Simulation summary

chromium niobium oxide CrNbO₄ (Pbcn, #60) by r2SCAN+U => nearest-neighbour bond length d(Nb–O) 1.88 Å, nearest-neighbour bond length d(Cr–O) 1.97 Å
cesium sodium arsenide Cs₂NaAs₇ (P2₁/c, #14) by r2SCAN+rVV10 => d_NN(As–As) 2.35 Å, nearest-neighbour bond length d(Na–As) 2.96 Å, nearest-neighbour bond length d(Cs–As) 3.60 Å
LaNiO₂(O₂) (P1̄, #2) by r2SCAN+U => d_NN(O–O) 1.45 Å, nearest-neighbour bond length d(Ni–O) 1.80 Å, nearest-neighbour bond length d(La–O) 2.47 Å
barium manganese tantalum oxide Ba₄MnTaO₈ (Cmmm, #65) by r2SCAN+U => nearest-neighbour bond length d(Mn–O) 1.94 Å, nearest-neighbour bond length d(Ta–O) 1.98 Å, nearest-neighbour bond length d(Ba–O) 2.67 Å